{"compound": "B1 zinc oxide", "method": "HSE06+D3(BJ)", "highest Γ-point phonon frequency of the simulation cell [cm-1]": 566.1}
{"compound": "Ba2 Bi2 Ca3 O2", "space_group": "P4̄m2, No. 115", "method": "MACE-MPA-0 (machine-learned potential)", "highest Γ-point phonon frequency of the simulation cell [cm-1]": 398.2}
{"compound": "Na2CdSnS3Se", "space_group": "Cm", "method": "r²SCAN", "highest Γ-point phonon frequency of the simulation cell [cm-1]": 339.5}
{"compound": "Pt1 Rh1 V1 Zn1", "space_group": "I4̄m2, No. 119", "method": "HSE06", "remark": "doubtful", "highest Γ-point phonon frequency of the simulation cell [cm-1]": 270.4}
{"compound": "Cu1 Ga2 Li1 S4", "space_group": "I4̄, No. 82", "method": "HSEsol", "highest Γ-point phonon frequency of the simulation cell [cm-1]": 414.0}
{"compound": "Ge1 Li2 Pb1 S3 Se1", "space_group": "Cm, No. 8", "method": "r²SCAN", "highest Γ-point phonon frequency of the simulation cell [cm-1]": 386.5, "energy relative to the composition-weighted average of Li₂PbGeSe₄ and Li₂PbGeS₄ in their I4̄2m forms [meV atom⁻¹]": 2.027}
{"compound": "La2YCuO6", "space_group": "P2/m", "method": "SevenNet-0 (machine-learned potential)", "highest Γ-point phonon frequency of the simulation cell [cm-1]": 555.1}
{"compound": "nickel carbodiimide", "space_group": "R3̄m, No. 166", "system": "-3% biaxial strain parallel to (0001)", "method": "PBEsol", "highest Γ-point phonon frequency of the simulation cell [cm-1]": 1967, "largest local magnetic moment (spin contribution) [Bohr magnetons]": 1.095, "strain-induced change in total energy [meV atom⁻¹]": 10.37, "mean in-plane normal stress in the tension-positive convention [GPa]": -6.158}
{"compound": "Cd1 Fe1 Ti4", "space_group": "P4/mmm, No. 123", "method": "SevenNet-0 (machine-learned potential)", "highest Γ-point phonon frequency of the simulation cell [cm-1]": 255.9}
{"compound": "Hg3 K3 Rb3 Se1 Te2", "space_group": "Imm2, No. 44", "method": "r²SCAN", "highest Γ-point phonon frequency of the simulation cell [cm-1]": 112.0, "energy relative to the composition-weighted average of RbKHgTe and RbKHgSe in their F4̄3m forms [meV atom⁻¹]": -0.905}
{"compound": "Cs2Ag2SiC3", "space_group": "Pmm2", "method": "PBEsol", "highest Γ-point phonon frequency of the simulation cell [cm-1]": 1972}
{"compound": "strontium orthostannate", "space_group": "Pbam, No. 55", "method": "r²SCAN+D3(BJ)-ATM", "highest Γ-point phonon frequency of the simulation cell [cm-1]": 608.0}
{"compound": "C1 Pt3", "space_group": "R3̄c, No. 167", "method": "PBEsol", "highest Γ-point phonon frequency of the simulation cell [cm-1]": 531.1}
{"compound": "Ag1 Au1 Cd1 S4 Si1", "space_group": "I4̄, No. 82", "method": "PBEsol", "highest Γ-point phonon frequency of the simulation cell [cm-1]": 485.7}
{"compound": "magnesium selenide", "space_group": "I4̄m2, No. 119", "method": "PET-OMat-S (machine-learned potential)", "highest Γ-point phonon frequency of the simulation cell [cm-1]": 295.1}
{"compound": "Pb3 S3 Se1 Sn1", "space_group": "Cm, No. 8", "method": "PET-OMat-S (machine-learned potential)", "highest Γ-point phonon frequency of the simulation cell [cm-1]": 206.3}
{"compound": "Pd1 Ti1", "space_group": "P4/mmm, No. 123", "method": "MACE-MPA-0 (machine-learned potential)", "highest Γ-point phonon frequency of the simulation cell [cm-1]": 231.8}
{"compound": "Zr2Co", "space_group": "I4/mcm", "method": "MACE-MPA-0 (machine-learned potential)", "highest Γ-point phonon frequency of the simulation cell [cm-1]": 178.3}
{"compound": "Cr8NiPd", "space_group": "Cmmm", "method": "MACE-MPA-0 (machine-learned potential)", "highest Γ-point phonon frequency of the simulation cell [cm-1]": 282.7}
{"compound": "Mo1 Se6 W1", "space_group": "C2/m, No. 12", "method": "r²SCAN", "highest Γ-point phonon frequency of the simulation cell [cm-1]": 269.2, "energy relative to the composition-weighted average of WSe₃ and MoSe₃ in their Im3̄ forms [meV atom⁻¹]": 0.996}
{"compound": "niobium monocarbide", "space_group": "P6̄2m, No. 189", "method": "PET-OMAD-S (machine-learned potential)", "highest Γ-point phonon frequency of the simulation cell [cm-1]": 748.3}
{"compound": "Sn2SeS3", "space_group": "R-3m", "method": "PBEsol", "highest Γ-point phonon frequency of the simulation cell [cm-1]": 307.2, "energy relative to the composition-weighted average of SnS₂ and SnSe₂ in their Fd3̄m forms [meV atom⁻¹]": 1.825}
{"compound": "Cu2 Na1 P1 Se4", "space_group": "I4̄2m, No. 121", "method": "HSE06", "highest Γ-point phonon frequency of the simulation cell [cm-1]": 415.5}
{"compound": "Ge3 O8 Ti1", "space_group": "P4̄m2, No. 115", "method": "PBEsol", "highest Γ-point phonon frequency of the simulation cell [cm-1]": 1066}